Q: What does HSE give for polar orthorhombic (Pca21) Hf0.5Zr0.5O2 with Se on 3.12% of the anion sites (fully relaxed Hf16Zr16O62Se2 supercell, one special quasi-random structure)?
A: The mean static dielectric constant at fixed strain is 25.1, the static dielectric constant along the long a axis at fixed strain is 21.6, the low-frequency dielectric constant along [010], clamped cell is 25.6 and the εc at fixed strain (static, polar axis) is 28.0.

Task: estimate the DFT-LDA result for P42/nmc-phase Hf0.5Zr0.5O2 whose cation sites are 6.25% Al and whose O sites are 1.56% vacant, the vacancies compensating the dopant (film constrained in plane to the (111) net of the polar phase, biaxially strained by +1%, own lowest-energy orientation, alloy modeled by one Hf15Zr15Al2O63 SQS) (remark: the same calculation in r2SCAN+rVV10 missed its lab check; the tetragonal cell is distorted, and is tetragonal only on average).
Answer: mean static dielectric constant at fixed strain 41.9, static permittivity normal to the film at fixed strain, with its fourfold axis at about 55° to the film's normal 37.9, lowest principal low-frequency permittivity at constant strain, electronic plus ionic 19.6, intermediate principal low-frequency dielectric constant at constant strain, ionic plus electronic 51.6 and highest principal component of the static clamped-strain permittivity 54.4

Q: What does DFT-LDA give for monoclinic (P21/c) HfO2 with Mg on 3.12% of the cation sites and compensating vacancies on 1.56% of the O sites (clamped to the polar phase's (001) plane at -2% biaxial strain, in its own lowest orientation, one quasi-random Hf31MgO63 cell) (remark: not checked against measurements)?
A: The mean static dielectric constant at fixed strain is 16.4, the out-of-plane static dielectric constant (constant strain, long axis parallel to the film normal, twofold axis perpendicular to it) is 14.2, the average ion-clamped dielectric constant ε∞ is 4.95, the lowest principal low-frequency permittivity at constant strain, electronic plus ionic is 13.8, the intermediate principal low-frequency dielectric constant at constant strain, ionic plus electronic is 17.2 and the highest principal component of the static clamped-strain permittivity is 18.2.

Q: What does r²SCAN give for Ge-doped t-ZrO2 (P42/nmc, 6.25% Ge on cation sites) (film constrained in plane to the (111) net of the polar phase, biaxially strained by -2%, own lowest-energy orientation, alloy modeled by one Zr30Ge2O64 SQS) (remark: the same calculation in r2SCAN+rVV10 missed its lab check; the tetragonal cell is distorted, and is tetragonal only on average)?
A: The mean static dielectric constant at fixed strain is 56.6, the static permittivity normal to the film at fixed strain, with its fourfold axis at about 55° to the film's normal is 80.9, the lowest principal low-frequency permittivity at constant strain, electronic plus ionic is 18.7, the intermediate principal low-frequency dielectric constant at constant strain, ionic plus electronic is 38.3 and the highest principal component of the static clamped-strain permittivity is 112.8.

Task: estimate the r2SCAN+rVV10 result for polar orthorhombic (Pca21) HfO2 with Ti on 6.25% of the cation sites ((001) film at +1% biaxial strain, one quasi-random Hf30Ti2O64 cell) (remark: not checked against measurements).
Answer: mean static dielectric constant at fixed strain 24.5, out-of-plane static dielectric constant at fixed strain 25.2, average ion-clamped dielectric constant ε∞ 4.85, static dielectric constant along the long a axis at fixed strain 21.0, low-frequency dielectric constant along [010], clamped cell 27.2 and εc at fixed strain (static, polar axis) 25.2

Task: estimate the r2SCAN+rVV10 result for La+W co-substituted Hf0.5Zr0.5O2 with the tetragonal P42/nmc structure (cation-site fractions: 12.5% La, 6.25% W) (fully relaxed Hf13Zr13La4W2O64 supercell, one special quasi-random structure) (remark: this method missed its lab check; the tetragonal cell is distorted, and is tetragonal only on average).
Answer: mean static dielectric constant at fixed strain 33.0, lowest principal low-frequency permittivity at constant strain, electronic plus ionic 22.1, intermediate principal low-frequency dielectric constant at constant strain, ionic plus electronic 33.9 and highest principal component of the static clamped-strain permittivity 43.0

Task: estimate the r²SCAN result for tetragonal (P42/nmc) ZrO2 with Mg on 3.12% of the cation sites and compensating vacancies on 1.56% of the O sites (stress-free, one quasi-random Zr31MgO63 cell) (remark: the same calculation in r2SCAN+rVV10 missed its lab check).
Answer: mean static dielectric constant at fixed strain 56.6, lowest principal low-frequency permittivity at constant strain, electronic plus ionic 19.0, intermediate principal low-frequency dielectric constant at constant strain, ionic plus electronic 72.1 and highest principal component of the static clamped-strain permittivity 78.6

Q: What does r²SCAN give for polar orthorhombic (Pca21) Hf0.5Zr0.5O2 with Al on 18.8% of the cation sites and compensating vacancies on 4.69% of the O sites (fully relaxed Hf13Zr13Al6O61 supercell, one special quasi-random structure)?
A: The mean static dielectric constant at fixed strain is 22.2, the static dielectric constant along the long a axis at fixed strain is 20.4, the low-frequency dielectric constant along [010], clamped cell is 22.7 and the εc at fixed strain (static, polar axis) is 23.6.

Task: estimate the GGA-PBEsol result for La-doped monoclinic HfO2 (P21/c) with La on 6.25% of cation sites and charge-compensating vacancies on 1.56% of O sites (film constrained in plane to the (001) net of the polar phase, biaxially strained by -1%, own lowest-energy orientation, alloy modeled by one Hf30La2O63 SQS) (remark: not checked against measurements).
Answer: mean static dielectric constant at fixed strain 18.5, out-of-plane static dielectric constant (constant strain, long axis parallel to the film normal, twofold axis perpendicular to it) 16.0, average ion-clamped dielectric constant ε∞ 4.98, lowest principal low-frequency permittivity at constant strain, electronic plus ionic 15.7, intermediate principal low-frequency dielectric constant at constant strain, ionic plus electronic 19.6 and highest principal component of the static clamped-strain permittivity 20.3

Q: What does r2SCAN+rVV10 give for monoclinic (P21/c) Hf0.5Zr0.5O2 with Ti on 6.25% of the cation sites (clamped to the polar phase's (001) plane at +2% biaxial strain, in its own lowest orientation, one quasi-random Hf15Zr15Ti2O64 cell) (remark: not checked against measurements)?
A: The mean static dielectric constant at fixed strain is 19.7, the clamped static ε⊥ with the long axis and the twofold axis in-plane is 22.9, the average ion-clamped dielectric constant ε∞ is 4.82, the lowest principal low-frequency permittivity at constant strain, electronic plus ionic is 16.0, the intermediate principal low-frequency dielectric constant at constant strain, ionic plus electronic is 20.0 and the highest principal component of the static clamped-strain permittivity is 23.0.

Task: estimate the HSE result for Ti-doped t-Hf0.5Zr0.5O2 (P42/nmc, 3.12% Ti on cation sites) (fully relaxed Zr16Hf15TiO64 supercell, one special quasi-random structure) (remark: the same calculation in r2SCAN+rVV10 missed its lab check; functionals disagree widely).
Answer: mean static dielectric constant at fixed strain 61.1, lowest principal low-frequency permittivity at constant strain, electronic plus ionic 18.4, intermediate principal low-frequency dielectric constant at constant strain, ionic plus electronic 79.3 and highest principal component of the static clamped-strain permittivity 85.6

Task: estimate the DFT-LDA result for CaTiO3 (perovskite, 8 f.u. cell, 1 Sn in place of Ti) (stress-free, space group P1, pseudocubic axes a ≤ b ≤ c, single domain at 0 K and fixed strain) (remark: the same calculation in r2SCAN+rVV10 missed its lab check; functionals disagree on how polar it is; r2SCAN+rVV10 overestimates undoped CaTiO3's permittivity).
Answer: orientationally averaged static dielectric constant 700, static dielectric constant along a 197, static dielectric tensor component εbb 660 and static dielectric constant along c 1240